formula; symmetry; system; functional; remark; result
RbPd(SO4)2; P-1; -; r²SCAN shifted to the HSE06 gap; -; direct optical absorption coefficient α at λ = 589 nm 22 per μm
CaAu2F12; C2; electrons; HSE06 with spin–orbit coupling; The electrons are so heavy that they may hop rather than move in bands, which the calculation assumes; "maximum S²σ/τ at 600 K 11 ×10¹⁰ W/(m K² s); maximum S²σ/τ at 900 K 9.1 ×10¹⁰ W/(m K² s)"
P-4m2 AlInAs2(001) [zincblende (100)] on I-42d CdGeAs2(100), fit 4; -; -; r²SCAN+rVV10; not checked against measurements; valence band offset (film relative to the substrate) -0.23 eV
Ba3PtIn2; C2/c; -; r2SCAN meta-GGA; -; "EFG tensor eigenvalue V_zz for Pt -37.1 ×10²¹ V/m²; electric field gradient asymmetry η at the platinum nucleus 0.24"
Ba7Zr(BO3)6; R-3; Nb on Zr's site; r²SCAN with HSE06 band edges; further charges may be stable; "ZPL energy for hole capture by the 0 charge state 3.46 eV; classical activation energy for non-radiative capture of a hole by the defect with charge 0 1.13 eV; PL peak position for radiative hole capture by the 0 charge state 2.29 eV"
NiV3(PO4)4; Pm; -; r²SCAN+U shifted to the HSE06 gap; -; direct optical absorption coefficient α at λ = 589 nm 7.6 per μm
LaPdGa2Si; Imm2; -; r2SCAN meta-GGA; -; "C44 44.2 GPa; C55 33.3 GPa"
EuMg3SiN4; I4_1/a; -; r²SCAN with spin–orbit coupling; -; "Eu orbital magnetic moment (spin quantization axis along c) -0.026 Bohr magnetons; Eu orbital moment for magnetization along the a axis -0.046 Bohr magnetons"